Simulation summary

According to DFT (r2SCAN), trigonal Pt2 S1 Se5 Zr1 (space group P3m1) has a density of states N(E) averaged over approximately EF ± 0.2 eV of 0.100 states/eV per atom.

At the hybrid DFT (HSE06) level, tetragonal As1 Ga3 P2 (space group I-4m2) (-3% biaxial strain parallel to (001)) shows a volume per atom of 20.4 Å3/atom.

According to DFT-PBEsol, MnAl (space group Pm-3m) (-0.8% biaxial strain in the (110) plane) has a lowest ω_opt(Γ) (< 0 if imaginary) of 343.4 cm-1.

According to PET-OMat-S (machine-learned potential), monoclinic Co2 Ge1 Rh1 Y2 (space group C2/m) has a S-wave velocity of the polycrystalline material of 2.372 km/s and a ΘD (elastic) of 310.7 K.